Calculated properties

We ran HSE06 on Sr4Zn3SF13 (P-62m) (middle pair) and found that its calculated maximum gap around the Fermi energy is 3.239 eV, its calculated HOMO-LUMO gap is 1.606 eV, its total spin magnetic moment of the cell is 2 μB and its highest spin moment of any atom is 0.616 μB.